Computed values

| formula | space group | theory | result |
|---|---|---|---|
| NaCuBrI | #156 | DFT (PBEsol) | energy of formation -0.88 eV per atom |
| potassium metatantalate (KTaO3) | #221 | RS-DDH | median energy of the optical transitions 9.037 eV |